Calculated properties

| Crystal | Symmetry | Case | Method | Remark | Result |
|---|---|---|---|---|---|
| the gas-phase dissociative electron attachment e⁻ + GaMe2(SiMe3) → GaMe2 + SiMe3⁻ | - | - | r²SCAN-D4//ωB97X-D3(BJ) | not checked against measurements | thermochemical threshold energy at 0 K 2.06 eV |
| gas-phase dissociative electron attachment e⁻ + Ir(hfac)(cod) → Ir(cod)⁻ + hfac | - | cod: 1,5-cyclooctadiene, hfac: hexafluoroacetylacetonato | ωB97M-V//ωB97X-D3(BJ) | not checked against measurements | thermochemical threshold energy at 0 K 5.08 eV |
| reaction AlH3(N(CH3)3)* → AlH2(N(CH3)3)* + H* on Al-terminated θ-CuAl2(001) precovered with 2.2 acac per nm² | - | 1.83 nm² cell, acac: acetylacetonate | r²SCAN+rVV10//rev-vdW-DF2 | the same calculation in rev-vdW-DF2 missed its lab check on clean surfaces' barriers; the layer has a lower arrangement that the search missed; the barrier may be too high, as the path starts above the reactants' lowest state; the layer rearranges into a higher form than its reference, and a lower one may exist | energy of the transition state relative to the gas-phase reactant -0.39 eV |
| gas-phase reaction Hf(NH2)3(NMe2) → Hf(NH2)2(NMe2) + NH2 | - | - | a collision-limit estimate on CCSD(T)//PBE0-D3(BJ) | not checked against measurements; a structure keeps a stray imaginary mode | log10 of an upper bound on the high-pressure rate constant in s⁻¹ (200 °C) -30.2; log10 of an upper bound on the high-pressure rate constant in s⁻¹ (300 °C) -21.8; log10 of an upper bound on the high-pressure rate constant in s⁻¹ (400 °C) -15.9 |
| 2H-aluminium nitride | - | vacant N site neighboring C on the N site ($\mathrm{Va_{N}}$–$\mathrm{C_{N}}$), charge +3, spin 1/2, about Cs symmetry, nucleus: N with 4 Al at 1.80 to 1.92 Å, 3.1 Å from the atom with the most spin, mean of 2 alike | r²SCAN on HSE06 geometries | in a test radical the isotropic part was over 25% off the all-electron value | isotropic ¹⁴N hyperfine coupling a 0.49 MHz; axial ¹⁴N hyperfine coupling b (A∥ = a + 2b) 1.00 MHz |
| bond-switch-generated a-SiO$_2$ of normal density | - | one CO2 molecule, at the migration bottleneck of one glass model, inside a ring with 7 Si and 7 O members, centred 2.42 Å from the nearest atom before gas insertion, tightest contact 2.55 Å from guest C to host O | transition-state theory on r²SCAN+rVV10 | not checked against measurements; the glass is a bond-switching model; may hold only below about 10^4 Pa; uncertain by an order of magnitude or more; a real film may be far more permeable | log10 of the permeability in mol/(m s Pa) (that cell's, dilute gas, 25 °C) -26.3 |
| otherwise H-covered Si(110) | - | band of the Si-H stretch of SiH bonded to three Si (one mode per cell) at the reacting site after the step SiH3* → SiH* + H2(g) (at two bonded surface atoms (Ge-SiH3 and Ge-H)), 1.3 nm² cell | PBEsol | the product may have lower forms | harmonic wavenumber 2091 cm-1 |
| H penetration into IrAl(110) (Al/Ir termination) | - | H overlayer of areal density 9.8 nm⁻² (5 atoms per cell), most weakly held atom penetrating from its optimal site on the surface to its optimal site no more than 2.15 Å beneath it, remainder left adsorbed | rev-vdW-DF2 | not checked against measurements; the saddle leads to a state with another adatom moved | overall barrier (without zero-point energy) 1.33 eV; zero-point correction to the barrier -0.05 eV; rate prefactor (300 °C) 7.6e+12 s⁻¹ |
| gaseous Y(SH)⁺ | - | doublet, cation of: (sulfanyl)yttrium | ωB97X-D3(BJ) | - | Y-S distance 2.407 Å |
| N on O's site in amorphous In-Ga-Zn oxide (In:Ga:Zn = 1:3:2) | - | at an O site originally bonded to Ga at 1.85 Å, In at 2.06 Å, In at 2.12 Å, Zn at 2.47 Å | HSE06 | a learned potential made the glass; not checked against measurements, and a related check on crystals missed; one site in one model | reaction energy of filling the O vacancy (negative if favourable) (from ½N2, charge 0 when empty and -1 when filled, Fermi level at the conduction band minimum) 0.27 eV; reaction energy of filling the O vacancy (negative if favourable) (from ½N2, charge +2 when empty and -1 when filled, Fermi level at the conduction band minimum) -0.91 eV |
| reaction Ta(HBr)N* → TaN* + HBr* on N-terminated ε-TaN(10-11) | - | - | optB88-vdW//rev-vdW-DF2 | this method puts whole depositions too far uphill | reaction energy (each species adsorbed separately) -0.23 eV |
| one rhodium atom on an unsupported 1H-NbS$_2$ monolayer with a pair of sulfur vacancies stacked directly above one another in the two faces | - | - | r²SCAN+rVV10 on rev-vdW-DF2 geometries | not checked against measurements; noisy, as this method makes the sheet falsely magnetic | barrier to pass through the sheet from where it lands 1.69 eV |
| aqueous conversion of [Co(C2H4O7P2)(H2O)3]⁻ (octahedral, quintet, ligand bound by 1 alcohol O and 2 phosphoryl O, protonated at phosphoryl O) to [Co(C2H4O7P2)(H2O)2]⁻ (trigonal bipyramidal, quintet, ligand bound by 1 alcohol O and 2 phosphoryl O, protonated at phosphoryl O) | - | balanced by liquid water; ligand, in any protonation state: 1-hydroxyethane-1,1-diphosphonate | r²SCAN-D4/SMD//B3LYP-D4 with no outer waters | not checked against measurements; a ligand is largely a radical, so the oxidation state is only formal | standard Gibbs energy change at 25 °C 17.0 kJ/mol |
| single Pd atom on unsupported 1H-phase MoS$_2$ monolayer with a Mo vacancy and three of the S atoms bonded to it also missing, cut from the upper face | - | landing site when arriving from above, periodic 77-atom sheet | r²SCAN+rVV10 | - | highest filled level relative to the vacuum (on the atom's side) -5.79 eV; lowest empty level relative to the vacuum (on the atom's side) -5.42 eV |
| bare Mo(110) surface | - | reaction MoCl5 → MoCl4* + Cl* at a full inhibitor layer of methanesulfonic acid (bound by MeSO3H → CH3SO3* + ½ H2; 5.9 per nm²), less one molecule per cell,, 1.54 nm² periodic slab, gas held at 10 Pa | transition-state theory on r²SCAN+rVV10 | not checked against measurements; a higher saddle may lie on the way; an unconfirmed saddle; each molecule is taken to wait as the bound ion; the adsorbed precursor is ionized, so this holds only at about one per cell; the product can fall back, so it assumes a further step that takes 1 s; the reference layer relaxed to a lower form; with estimated vibrations | log10 of the net rate per site in s⁻¹, ignoring competing reactions (250 °C) -14.0; log10 of the net rate per site in s⁻¹, ignoring competing reactions (400 °C) -11.1; log10 of the net rate per site in s⁻¹, ignoring competing reactions (550 °C) -9.3 |
| CuAu-I ordered InGaAs$_2$ | P-4m2 | diffusion of interstitial Si, an ordered alloy, path: the lowest for long-range travel within one plane, charge +2 | PBEsol | a rival form or path lies close; not checked against measurements | migration volume (positive if pressure raises the barrier) 4.8 Å³; slope of the migration barrier with tensile biaxial strain in the (001) plane -85 meV/%; slope of the migration barrier with tensile strain under uniaxial stress along [100] of the tetragonal cell (minimum over orientations) -89 meV/%; slope of the migration barrier with tensile strain under uniaxial stress along [100] of the tetragonal cell (maximum over orientations) 12 meV/% |
| disilicon dinitride oxide (Si$_2$ON$_2$) | Cmc2$_1$ | Pt at an interstitial site ($\mathrm{Pt_{i}}$) | HSE06 | a lower state may be missing; spin-orbit coupling matters here, and is left out; less sure for a partly filled d or f shell; the host's gap may be too narrow; this method missed its lab check | transition level above valence band (+2/+1) 1.38 eV; transition level below conduction band (+2/+1) 5.22 eV; transition level above valence band (+1/0) 2.52 eV; transition level below conduction band (+1/0) 4.07 eV; transition level above valence band (0/-2) 4.49 eV; transition level below conduction band (0/-2) 2.10 eV |
| gas-phase reaction Hf(CH3O)3Cp + C6H5OH → Hf(OC6H5)(CH3O)3 + CpH | - | second reactant: a molecular model of a phenolic hydroxyl; surface modeled: an oxidised carbon mask, or a resist | ωB97M-V//ωB97X-D3(BJ) | - | Eckart tunneling factor at the highest transition state (100 °C) 2.2; Eckart tunneling factor at the highest transition state (200 °C) 1.6; Eckart tunneling factor at the highest transition state (300 °C) 1.4; Eckart tunneling factor at the highest transition state (400 °C) 1.3 |
| ZnEt2 adsorbed on bare Pd(111) | - | coverage 0.95 per nm², reacted: split into ZnC2H5 (on Pd) and C2H5 (on Pd), 1 Zn-C bond opened | vdW-DF2 | the same calculation in r2SCAN+rVV10 missed its lab check | reactive adsorption energy from the gas (negative if exothermic) -1.86 eV |
| clean C54-TiSi$_2$(001) surface | - | reaction Ru(tmm)(CO)3 → Ru(CO)3* + tmm* (Ru(tmm)(CO)3 = tricarbonyl(trimethylenemethane)ruthenium) at a full inhibitor layer of butanethiol (bound by BuSH → C4H9S* + H*; 5.1 per nm²), 1.57 nm² periodic slab, gas held at 10 Pa | transition-state theory on rev-vdW-DF2//r²SCAN+rVV10 | not checked against measurements; a surface atom is drawn up, over an unknown barrier; from a constrained structure, not a true saddle; its electronic state is in doubt; other bonds change too; the slab has a lower form; with estimated vibrations | Arrhenius activation energy of the reaction from the adsorbed state (250 °C) 3.84 eV; log10 of the rate constant of the reaction from the adsorbed state in s⁻¹ (250 °C) -25.5; log10 of the reaction probability per collision (250 °C) -41.0 |
| bare Si$_{0.5}$Ge$_{0.5}$(001)-2×1 surface, epitaxially strained to silicon (−2.0%) | - | reaction Si2H6(g) → Si2H5* + H* (dissociative adsorption) at the two atoms of one dimer (bare Ge and bare Ge), periodic surface cell, 2.36 nm² | transition-state theory on RPBE//r²SCAN+rVV10 | r2SCAN+rVV10 missed its lab check on barriers; one random arrangement of the alloy | log10 of the rate of crossing the barrier in s⁻¹ (from the gas at 1 Torr, per free site, 400 °C) -5.1; log10 of the rate of crossing the barrier in s⁻¹ (from the gas at 1 Torr, per free site, 600 °C) -3.6; log10 of the rate of crossing the barrier in s⁻¹ (from the gas at 1 Torr, per free site, 800 °C) -2.7; log10 of the rate of crossing the barrier in s⁻¹ (from the gas at 1 Torr, per free site, 1000 °C) -2.0 |
| reaction Ru(C6H6)(tmm)* + O* → Ru(C6H6)* + CH2C(CH2)CH2O* on Ru(0001) | - | tmm: trimethylenemethane | rev-vdW-DF2 | this method puts whole depositions too far uphill | reaction energy (each species adsorbed separately) -1.55 eV |
| isolated Mg⁰–Fe⁰ atom pair | - | zero of energy at infinitely separated atoms, lowest electronic state obtained | scalar-relativistic MP2 | not checked against measurements | interaction energy (1 Å apart) 55.50 eV; interaction energy (1.1 Å apart) 35.12 eV; interaction energy (1.3 Å apart) 14.67 eV; interaction energy (1.4 Å apart) 10.76 eV; interaction energy (1.5 Å apart) 7.346 eV; interaction energy (1.6 Å apart) 5.013 eV |
| YAuSi | P6$_3$/mmc | at the r2SCAN equilibrium geometry | r²SCAN + SOC | - | product ρλ of resistivity and mean free path (constant mean free path, along a) 21.0 ×10⁻¹⁶ Ω m²; product ρλ of resistivity and mean free path (constant mean free path, along c) 18.6 ×10⁻¹⁶ Ω m²; product ρλ of resistivity and mean free path (constant mean free path, from the conductivity's mean over directions) 20.2 ×10⁻¹⁶ Ω m² |
| gaseous MoO2Cl2(NHMe2) | - | - | PBE0-D3(BJ) | - | Mo-O distance (centre to ligand) 1.674 Å; shortest Mo-Cl distance (centre to ligand) 2.283 Å; longest Mo-Cl distance (centre to ligand) 2.345 Å; Mo-N distance (centre to ligand) 2.310 Å; intrinsic atomic orbital charge on the central Mo 1.59 e; Bader charge on the central Mo 2.52 e |
| electron-induced heterolytic cleavage GaHFCl → GaHCl⁺ + F⁻ in the gas phase | - | - | ωB97M-V//ωB97X-D3(BJ) | not checked against measurements | thermochemical threshold energy at 0 K 9.58 eV |
| (0001) surface of β-Si$_3$N$_4$ terminated by NH$_2$ (6.0 nm⁻²) and NH (6.0 nm⁻²) | - | etch step (*N)2SiF2 + HF(g) + iPrOH(g) → (*N)SiF3 + *NH + CH3(CH(CH3)(OH))(g) (HF breaking the Si-N back bond, with iPrOH as the proton's relay; once the site has reacted with 1 HF; the site also has a dative bond to *NH2), supercell cross-section 1.50 nm² | HSE06-D3(BJ)//r²SCAN+rVV10 | not checked against measurements; a lower adsorbed state, with the proton already passed, may exist | co-adsorption energy of both molecules before reaction (negative if bound) -1.49 eV |
| H$_2$O$_2$* + Cl* -> OOH* + HCl* on Ir (111) | - | - | r²SCAN+rVV10//rev-vdW-DF2 | not checked against measurements | reaction energy (each species adsorbed separately) 1.30 eV |
| rutile SnO2 | P42/mnm | N migration by the vacancy mechanism, path: the lowest for long-range travel along one line, on O's site, paired with a vacancy of O, charge +1 | PBEsol | a rival form or path lies close; not checked against measurements | migration volume (positive if pressure raises the barrier) -1.5 Å³; slope of the migration barrier with tensile biaxial strain in the (001) plane 63 meV/%; slope of the migration barrier with tensile strain under uniaxial stress along [100] (minimum over orientations) -42 meV/%; slope of the migration barrier with tensile strain under uniaxial stress along [100] (maximum over orientations) 66 meV/% |
| wurtzite gallium(III) nitride | P6$_3$mc | Fe on the Ga site ($\mathrm{Fe_{Ga}}$), charge -1, spin 2, about Cs symmetry, nucleus: Ga with 4 N at 1.91 to 1.97 Å, 3.18 Å from the atom with the most spin, mean of 2 alike | HSE06 | the isotropic part lacks core polarization | isotropic ⁶⁹Ga hyperfine coupling a 3.72 MHz; axial ⁶⁹Ga hyperfine coupling b (A∥ = a + 2b) 0.62 MHz |
| an adatom of Au on free-standing monolayer 1T-ZrS2 | - | - | HSE06 | - | most stable charge with Fermi level in mid gap 1 e; highest stable charge 1 e; lowest stable charge 0.00 e |
| InGaZnO4 | P2/m | vacancy of O next to a vacancy of Zn, with its cations ordered, on the O site with 2 Ga + 2 Zn neighbours at a mean 1.99 Å, net spin 0 μB at charge +2 and 1 μB at charge +1, in a metastable form at charge +1 | HISS | one charge is never the lowest (negative U); from an extrapolated curve; such barriers missed their lab check, and real ones can be far lower | classical capture barrier from the configuration-coordinate curves (electron capture at charge +2) 0.16 eV; Marcus capture barrier (electron capture at charge +2) 0.19 eV; Marcus capture barrier (hole capture at charge +1) 0.91 eV |